DFT results

r2SCAN+rVV10 predicts that Hf₃B₄Bi₃ (No. 164) has a formation energy per atom of -0.61 eV atom⁻¹.
r²SCAN gives MoNi₅Be₂ (No. 139) a formation energy per atom of -0.21 eV atom⁻¹.
r²SCAN predicts that AlCrVS₄ (No. 74) has a formation energy per atom of -1.21 eV atom⁻¹.
r²SCAN gives CuO (No. 66) a formation energy per atom of -0.67 eV atom⁻¹. Experiment gives CuO (monoclinic, C2/c) a formation enthalpy of -157.3 kJ/mol, or -0.8152 eV/atom.
r²SCAN predicts that KBaTa₂S₆ (No. 164) has a formation energy per atom of -1.55 eV atom⁻¹.
r2SCAN+rVV10 gives Ca₂O(OH)₂ (No. 164) a formation energy per atom of -2.37 eV atom⁻¹.
HSE predicts that BaAu₂SnS₄ (No. 23) has a formation energy per atom of -0.84 eV atom⁻¹.
r²SCAN predicts that NiAlSi (I4/mmm) has a formation energy per atom of -0.46 eV atom⁻¹.
r²SCAN predicts that NaCoN (Cmcm) has a formation energy per atom of 0.04 eV atom⁻¹.
r²SCAN predicts that V2InC (P63/mmc) has a formation energy per atom of -0.44 eV atom⁻¹.
r2SCAN+D4 gives (H₂S₂)(Br₂) (No. 2) a formation energy per atom of -0.08 eV atom⁻¹.
r²SCAN gives CsZnAlSe3 (C2221) a formation energy per atom of -1.14 eV atom⁻¹.
r²SCAN predicts that NaLu3Ni2Ge6 (P6/mmm) has a formation energy per atom of -0.56 eV atom⁻¹.
r2SCAN+rVV10 predicts that hexagonal V₂N has a formation energy per atom of -1.14 eV atom⁻¹. In the lab, V2N (P-31m) shows a formation enthalpy of -264.5 kJ/mol (298 K).
r²SCAN gives Mn2Fe2Ge (P4/nmm) a formation energy per atom of 0.00 eV atom⁻¹.
GGA-PBE predicts that Cs₂BaEuI₆ (No. 146) has a formation energy per atom of -1.67 eV atom⁻¹.
r2SCAN+rVV10 gives BaY₂Mo₂O₃N₄ (No. 139) a formation energy per atom of -1.96 eV atom⁻¹.
r2SCAN+D4 predicts that CuF₂ (No. 61) has a formation energy per atom of -1.82 eV atom⁻¹. Measurements on CuF2 (monoclinic, P21/c) find a formation enthalpy of -538.9 kJ/mol (298 K).
r2SCAN+U predicts that MnMo₂O₆ (No. 136) has a formation energy per atom of -2.03 eV atom⁻¹.
r²SCAN gives Ni2ZrAl (P63/mmc) a formation energy per atom of -0.64 eV atom⁻¹.
r²SCAN gives TiNbC₂ (No. 123) a formation energy per atom of -0.84 eV atom⁻¹.
r2SCAN+rVV10 gives Bi3O4I (P4/mmm) a formation energy per atom of -1.28 eV atom⁻¹.
r2SCAN+rVV10 predicts that Bi₂CdSe₄ (No. 227) has a formation energy per atom of -0.48 eV atom⁻¹.
r²SCAN gives TaC (No. 194) a formation energy per atom of -0.66 eV atom⁻¹. In experiments on TaC (Fm-3m), the formation enthalpy is -142.7 kJ/mol (298.15 K).
r²SCAN predicts that Sc₅N₄ (No. 166) has a formation energy per atom of -1.94 eV atom⁻¹.
GGA-PBE predicts that Mn2Rh2N (I4/mmm) has a formation energy per atom of -0.14 eV atom⁻¹.
r2SCAN+rVV10 gives MnPS3 (C2/m) a formation energy per atom of -0.67 eV atom⁻¹.
r2SCAN+rVV10 gives Tl₂PdBr₆ (No. 225) a formation energy per atom of -0.65 eV atom⁻¹.
r²SCAN predicts that Rb2AgAuSe2 (P2/m) has a formation energy per atom of -0.83 eV atom⁻¹.
r²SCAN predicts that MnCoGa (No. 164) has a formation energy per atom of -0.23 eV atom⁻¹.
r2SCAN+rVV10 predicts that KCuFeSe₂ (No. 66) has a formation energy per atom of -0.72 eV atom⁻¹.
r²SCAN predicts that Th2In (I4/mcm) has a formation energy per atom of -0.28 eV atom⁻¹.